Q: What does HSE06 give for ZrTiCu (space group P4/mmm)?
A: The formation energy is -0.1 eV/atom.

Task: estimate the r²SCAN result for orthorhombic BiZrSe (space group Immm).
Answer: formation energy -0.9 eV/atom